Computed values

rSCAN run on ordered AlP0.75As0.25 [Amm2], +2.4% [010] uniaxial strain, lateral dimensions fixed (remark: doubtful) finished: average electron effective mass = 0.31 m_0
LAK run on Al2GaIn5N8 [Cm] finished: average electron effective mass = 0.15 m_0
DFT-PBE run on AlIn2P3 [P3m1] finished: average electron effective mass = 0.09 m_0
DFT-PBE run on Sc2MgCdAl2O8 [Pm] finished: average electron effective mass = 0.46 m_0
DFT-PBEsol run on Al7N2P3As2 [Imm2] finished: average electron effective mass = 0.19 m_0
rSCAN run on cubic lanthanum aluminate, (111)-plane biaxial strain: -1.2% finished: average electron effective mass = 0.54 m_0
DFT-PBEsol run on ordered Na0.5Li0.5S [P3m1], (0001)-plane biaxial strain: +1% (remark: doubtful: the differences between the cells may be largely numerical noise or rounding) finished: average electron effective mass = 0.54 m_0
DFT-PBEsol run on Nb2TaK3O9 [Cm], (001)-plane biaxial strain: +2% finished: average electron effective mass = 0.50 m_0
DFT-PBE run on ordered In0.5Sc0.5N [P4/mmm] finished: average electron effective mass = 0.09 m_0
DFT-PBE run on Al4In3P5As2 [Cm], shear strain of +3.6% between the [001] and [010] directions finished: average electron effective mass = 0.11 m_0
PBEsol+U run on Ba2TiPbO6 [P4mm] finished: average electron effective mass = 0.43 m_0
revPBE run on YTaO4 [P21], +1% biaxial strain in the (001) plane finished: average electron effective mass = 1.34 m_0
DFT-PBEsol run on YKS2 [R-3m] finished: average electron effective mass = 0.54 m_0
PBE+D3(BJ) run on Mo2SSe3 [P-6m2], -0.75% biaxial strain in the (0001) plane finished: average electron effective mass = 0.63 m_0
rev-vdW-DF2 run on tungsten dichloride dioxide [Pmc21], [100] axis strained uniaxially by -1% (remark: doubtful) finished: average electron effective mass = 0.67 m_0
rev-vdW-DF2 run on WMoS2Se2 [P-6m2] (remark: doubtful) finished: average electron effective mass = 0.54 m_0